LDA on rescaled PBEsol geometries gives a large two-dimensional adatom island on the (10-10) face of Ru (P6_3/mmc) (reconstruction neglected, 2D equilibrium crystal shape at 0 K from ledges along [-12-10] and [0001]) (remark: the same calculation in r2SCAN+rVV10 missed its lab check) an island width ratio w_max/w_min of 2.80, an island perimeter fraction of [-12-10]-oriented steps of 72 % and an island perimeter fraction of [0001]-oriented steps of 28 %.
r2SCAN+rVV10 on rescaled PBEsol geometries gives a large monolayer island on the Al-ended (100) surface of NiAl (Pm-3m) (reconstruction neglected, 2D equilibrium crystal shape at 0 K from ledges along [010] and [011]) (remark: this method missed its lab check; not converged with the slab's thickness or the k-mesh; sensitive to numerical error, as the lowest step costs so little) an island width ratio w_max/w_min of 1.41, an island perimeter fraction of [010]-oriented steps of 100 % and an island perimeter fraction of [011]-oriented steps of 0.0 %.
r2SCAN+rVV10 on rescaled PBEsol geometries predicts that a large two-dimensional adatom island on the (111) face of Ir (Fm-3m) (0 K equilibrium island shape from the energies of the close-packed square-microfaceted A step, the close-packed triangular-microfaceted B step and the open step parallel to [11-2], unreconstructed) (remark: this method missed its lab check) has an island width ratio w_max/w_min of 1.15, a relative contribution of A-type edges to the island's boundary length of 40 %, a proportion of the island's edge length made up of B-type steps of 60 % and an open [11-2] step share of the island perimeter of 0.0 %.
r2SCAN+rVV10 on rescaled PBEsol geometries predicts that a large two-dimensional adatom island on the (100) face of TiN (Fm-3m) (reconstruction neglected, 2D equilibrium crystal shape at 0 K from ledges along [010] and [011]) (remark: this method missed its lab check) has an island width ratio w_max/w_min of 1.16, an island perimeter fraction of [010]-oriented steps of 68 % and an island perimeter fraction of [011]-oriented steps of 32 %.
LDA on rescaled PBEsol geometries predicts that a large monolayer island on the (111) surface of Al (Fm-3m) (unreconstructed, Wulff shape at 0 K from the A step (close-packed, with a square microfacet), the B step (close-packed, with a triangular microfacet) and the open step along [11-2]) (remark: the same calculation in r2SCAN+rVV10 missed its lab check; not converged with the slab's thickness or the k-mesh) has an island width ratio w_max/w_min of 1.06, a relative contribution of A-type edges to the island's boundary length of 34 %, a proportion of the island's edge length made up of B-type steps of 29 % and an open [11-2] step share of the island perimeter of 37 %.
GGA-PBEsol gives a large two-dimensional adatom island on the (111) face of Al3Sc (L12 structure, unreconstructed, Wulff shape at 0 K from the A step (close-packed, with a square microfacet), the B step (close-packed, with a triangular microfacet) and the open step along [11-2]) (remark: the same calculation in r2SCAN+rVV10 missed its lab check) an island width ratio w_max/w_min of 1.15, a relative contribution of A-type edges to the island's boundary length of 66 %, a proportion of the island's edge length made up of B-type steps of 34 % and an open [11-2] step share of the island perimeter of 0.0 %.
LDA on rescaled PBEsol geometries predicts that a large two-dimensional adatom island on the (110) face of Mo (Im-3m) (unreconstructed, Wulff construction at 0 K using steps along [1-11], [001] and [1-10]) (remark: the same calculation in r2SCAN+rVV10 missed its lab check) has an island width ratio w_max/w_min of 1.34, an island perimeter fraction of [1-11]-oriented steps of 75 %, an island perimeter fraction of [001]-oriented steps of 16 % and an island perimeter fraction of [1-10]-oriented steps of 9 %.
RPBE on rescaled PBEsol geometries gives a large two-dimensional adatom island on the (111) face of Cu (Fm-3m) (0 K equilibrium island shape from the energies of the close-packed square-microfaceted A step, the close-packed triangular-microfaceted B step and the open step parallel to [11-2], unreconstructed) (remark: the same calculation in r2SCAN+rVV10 missed its lab check) an island width ratio w_max/w_min of 1.15, a relative contribution of A-type edges to the island's boundary length of 44 %, a proportion of the island's edge length made up of B-type steps of 56 % and an open [11-2] step share of the island perimeter of 0.0 %.